Q: What does r²SCAN+rVV10 give for the reaction O-H* + SiHCl3 → O-SiHCl2* + HCl (first ligand exchange) on α-cristobalite SiO2(101) surface with a single-silanol density of 4.9 nm⁻² (1.63 nm² cell)?
A: The product-state bond length of the newly formed Si–O bond is 1.60 Å.